Computed values

tetragonal Co<sub>2</sub>CuAl<sub>2</sub> (I4/mmm, no. 139)
functional: DFT (PBE)
density of states within about 0.2 eV of the Fermi level: 0.701 states/eV per atom
spin polarisation near the Fermi level: -52.34 %
largest spin moment on one atom: 1.312 μB

Ti2Ga (P63/mmc), +2% uniaxial strain along [11-20], other dimensions held
functional: PW91
density of states within about 0.2 eV of the Fermi level: 1.243 states/eV per atom

hexagonal BaSb<sub>2</sub> (P6/mmm, no. 191)
functional: LAK
density of states within about 0.2 eV of the Fermi level: 0.613 states/eV per atom
mean Fermi velocity: 5.145 10⁵ m/s

CoGe (F-43m)
functional: DFT (PBEsol)
density of states within about 0.2 eV of the Fermi level: 0.619 states/eV per atom
mean Fermi velocity: 5.022 10⁵ m/s
energy relative to the P213 structure: 835.6 meV/atom

monoclinic cobalt phosphorus trisulfide (C2/m, no. 12)
functional: r²SCAN+rVV10
density of states within about 0.2 eV of the Fermi level: 0.392 states/eV per atom

rhombohedral ordered LiNb<sub>0.5</sub>Ta<sub>0.5</sub>Se<sub>3</sub> (R-3, no. 148)
functional: r2SCAN meta-GGA
density of states within about 0.2 eV of the Fermi level: 0.079 states/eV per atom

MnNbP2 (P-3m1), at 3 GPa
functional: rSCAN
density of states within about 0.2 eV of the Fermi level: 0.509 states/eV per atom
mean Fermi velocity: 3.729 10⁵ m/s
spin polarisation near the Fermi level: -28.06 %
largest spin moment on one atom: 2.575 μB

orthorhombic LaPdInGa (Cmmm, no. 65), at the lattice parameters of LaNiInGa
functional: rSCAN
density of states within about 0.2 eV of the Fermi level: 0.589 states/eV per atom

rutile-type tungsten dioxide
functional: DFT (PBE)
density of states within about 0.2 eV of the Fermi level: 0.282 states/eV per atom

tetragonal NaLaTa<sub>2</sub>O<sub>6</sub> (P4/mmm, no. 123), +1% biaxial strain parallel to (110)
functional: DFT (PBE)
density of states within about 0.2 eV of the Fermi level: 0.266 states/eV per atom

hexagonal Nb<sub>3</sub>CN<sub>2</sub> (P-6m2, no. 187)
functional: r2SCAN meta-GGA
density of states within about 0.2 eV of the Fermi level: 0.397 states/eV per atom

Mn2Fe3 (Fmmm)
functional: optB88-vdW
density of states within about 0.2 eV of the Fermi level: 1.285 states/eV per atom
spin polarisation near the Fermi level: 46.42 %
largest spin moment on one atom: 2.053 μB

ZrTiSb2Br2, sheet
functional: DFT (PBEsol)
remark: doubtful
density of states within about 0.2 eV of the Fermi level: 0.649 states/eV per atom

tetragonal Au<sub>2</sub>Ga (I4/mmm, no. 139)
functional: LAK
density of states within about 0.2 eV of the Fermi level: 0.304 states/eV per atom
mean Fermi velocity: 11.04 10⁵ m/s

orthorhombic Ti<sub>2</sub>WGe<sub>6</sub> (C222, no. 21), +3% biaxial strain parallel to (001)
functional: r2SCAN meta-GGA
density of states within about 0.2 eV of the Fermi level: 0.297 states/eV per atom
energy relative to the unstrained cell: 24.16 meV/atom
mean in-plane stress, positive in tension: 7.918 GPa

trigonal TaMoSe<sub>3</sub>Te (P3m1, no. 156)
functional: SCAN
density of states within about 0.2 eV of the Fermi level: 0.545 states/eV per atom

Au3Ag3Sn2 (Pmm2)
functional: r2SCAN meta-GGA
density of states within about 0.2 eV of the Fermi level: 0.256 states/eV per atom

B2 RuZr (Pm-3m, no. 221)
functional: DFT (PBE)
density of states within about 0.2 eV of the Fermi level: 0.303 states/eV per atom
mean Fermi velocity: 5.999 10⁵ m/s

monoclinic AgCrSnS<sub>4</sub> (P2/m, no. 10)
functional: DFT (PBEsol)
remark: doubtful
density of states within about 0.2 eV of the Fermi level: 0.112 states/eV per atom
spin polarisation near the Fermi level: 49.35 %

trigonal TiTaTe<sub>4</sub> (P-3m1, no. 164)
functional: LDA (VWN)
density of states within about 0.2 eV of the Fermi level: 0.626 states/eV per atom

monoclinic Nb<sub>2</sub>W<sub>3</sub>C<sub>2</sub>N<sub>3</sub> (Pm, no. 6)
functional: DFT-LDA
density of states within about 0.2 eV of the Fermi level: 0.179 states/eV per atom

tetragonal BaTi<sub>3</sub>O<sub>6</sub> (P4/mmm, no. 123), pressurized to 6 GPa
functional: DFT (PBE)
density of states within about 0.2 eV of the Fermi level: 0.366 states/eV per atom
spin polarisation near the Fermi level: 54.30 %
largest spin moment on one atom: 1.014 μB

trigonal GeSiCSn (P3m1, no. 156)
functional: r2SCAN meta-GGA
density of states within about 0.2 eV of the Fermi level: 0.037 states/eV per atom

rhombohedral ordered CdSe<sub>0.75</sub>Te<sub>0.25</sub> (R-3m, no. 166)
functional: WC
density of states within about 0.2 eV of the Fermi level: 0.220 states/eV per atom

hexagonal TaReS<sub>2</sub>Se<sub>2</sub> (P-6m2, no. 187)
functional: DFT-LDA
density of states within about 0.2 eV of the Fermi level: 0.741 states/eV per atom

orthorhombic WMo<sub>2</sub>Al (Ama2, no. 40)
functional: LDA+SOC
density of states within about 0.2 eV of the Fermi level: 0.454 states/eV per atom

Au (Fm-3m), -0.75% biaxial strain in the (001) plane
functional: r2SCAN meta-GGA
density of states within about 0.2 eV of the Fermi level: 0.271 states/eV per atom
mean Fermi velocity: 14.25 10⁵ m/s
energy relative to the unstrained cell: 0.462 meV/atom
mean in-plane stress, positive in tension: -0.477 GPa

monoclinic ordered Nb<sub>0.5</sub>Ta<sub>0.5</sub>W (P2/m, no. 10), -1.6% biaxial strain parallel to (001)
functional: r2SCAN meta-GGA
density of states within about 0.2 eV of the Fermi level: 0.680 states/eV per atom
mean Fermi velocity: 5.861 10⁵ m/s
mean in-plane stress, positive in tension: -4.417 GPa

tetragonal FePd<sub>3</sub> (P4/mmm, no. 123)
functional: DFT (PBEsol)
remark: not the ground state
density of states within about 0.2 eV of the Fermi level: 0.789 states/eV per atom
mean Fermi velocity: 4.540 10⁵ m/s
spin polarisation near the Fermi level: -38.63 %
shear modulus (Hill average): 77.68 GPa
Young's modulus (Hill average): 206.1 GPa
elastic constant C11: 339.6 GPa

orthorhombic FeNiB<sub>2</sub> (Pmc2<sub>1</sub>, no. 26)
functional: DFT-LDA
remark: doubtful
density of states within about 0.2 eV of the Fermi level: 0.221 states/eV per atom

orthorhombic TiW<sub>4</sub> (Fmmm, no. 69), +1.6% biaxial strain parallel to (001)
functional: DFT (PBEsol)
density of states within about 0.2 eV of the Fermi level: 0.703 states/eV per atom
energy relative to the unstrained cell: 11.36 meV/atom
mean in-plane stress, positive in tension: 7.111 GPa

rhombohedral ordered Hf<sub>0.5</sub>Ti<sub>0.5</sub>C (R-3m, no. 166), -2.25% (0001) biaxial strain, out-of-plane dimension fixed
functional: r2SCAN meta-GGA
density of states within about 0.2 eV of the Fermi level: 0.126 states/eV per atom
mean in-plane stress, positive in tension: -15.66 GPa